Calculated properties

* rhombohedral MgZn₅S₄Te₂ (space group R3): DFT (PBEsol) volume 22.6 Å³/atom